compound & symmetry & functional & remark & calculated band gap [eV] & observed \\
\hline
NaTaSb$_2$O$_8$ & Cmmm & HSE06 & - & 3.44 & - \\
SrAg2GeSe2S2 & C2 & HSE06 & - & 1.07 & - \\
PtIn6Ge2 & P-62m & HSE06 & - & 0.00 & - \\
Rb$_2$PbCd$_2$Te$_4$ & C2/m & HSE06 & - & 1.84 & - \\
Cs$_3$Pm$_2$AcTe$_6$ & C2/m & r2SCAN+rVV10 & 4f levels left out & 1.73 & - \\
Sr$_5$Ge$_2$P$_6$ & Pbam & HSE06 & - & 0.30 & - \\
CuMgIn$_2$Te$_4$ & I-42m & r2SCAN+rVV10 & - & 0.00 & - \\
NbVF$_6$ & Fm-3m & HSE06 & - & 2.04 & - \\
V$_4$O$_5$F$_7$ & P1 & r2SCAN+U & - & 1.42 & - \\
Li2MgGeSe4 & Pmn21 & HSE06 & - & 2.83 & - \\
C15H12Cl2N2 & P-1 & HSE06 & - & 4.01 & - \\
CH$_7$N$_9$ & P2$_1$/c & HSE06 & - & 6.22 & - \\
Al2SbAs & P-4m2 & HSE06 & - & 1.33 & - \\
RbRu(NH$_3$)$_6$(ClO$_4$)$_2$Cl$_2$ & R-3 & HSE06 & - & 2.78 & - \\
La$_4$SiTe$_3$ & I4/mmm & HSE06 & - & 0.00 & - \\
Y$_5$GaSe$_5$ & C2/m & HSE06 & - & 0.00 & - \\
CsHgRhCl$_6$ & P312 & HSE06 & - & 3.63 & - \\
Cs$_3$CoF$_5$ & I4/mcm & r2SCAN+U & - & 4.31 & - \\
LaPd$_3$O$_4$ & Pm-3n & HSE06 & - & 0.00 & - \\
AlTa$_3$S$_6$ & P6$_3$/mcm & HSE06 & - & 0.12 & - \\
Li3Pd2Ga3 & R3m & r2SCAN & - & 0.00 & - \\
Li$_3$TcO$_4$ & Pmmn & HSE06 & - & 3.01 & - \\
CsNp(PO$_4$)$_2$ & P-3 & r2SCAN+U & - & 1.71 & - \\
tetragonal SrHfO3 & I4/mcm & GW (G0W0 from r2SCAN) & - & 6.39 & SrHfO3 (cubic perovskite, Pm-3m): band gap = 6.1 eV \\